Calculated properties

Within PBEsol, alpha-cristobalite silicon(IV) oxide [P4_12_12, tetragonal] is found to have a relative total energy (P3121 phase taken as zero) of -1.52 meV atom⁻¹.

Within RPBE+U, a sheet of Sr2CoO2I2 is found to have a net magnetic moment μ of 0.43 μB/atom.

Within PBEsol, Sc2InAl3Mg3O12 [Cm, monoclinic] (under biaxial strain of +1.5% in the (001) plane) is found to have a V/N of 11.1 A^3/atom.

Within r²SCAN, TlSbO3 [R-3, rhombohedral] is found to have a hole effective mass (harmonic mean over directions) of 0.828 mₑ.